When a two-dimensional crystal of rhombohedral HfSe6TiZr (R3) (2-layer) is calculated with rev-vdW-DF2, the computed bandgap energy is 0.0 eV.
We ran LDA on Cd2Zn3Te5 (I-4m2) and found that its elastic stiffness constant C13 is 44.03 GPa, its elastic stiffness constant C33 is 67.47 GPa and its elastic stiffness constant C44 is 23.86 GPa.
When the (110) face of cubic InN (3.6 Å thick film) is calculated with PET-OMat-S (machine-learned potential), the surface energy σ is 1.1 J/m2.
When the (11-20) surface of CuPt-ordered Ga2AsSb (R3m) (8.5 Å film) is calculated with PBE+D3(BJ), the electron affinity (EA) is 4.0 eV.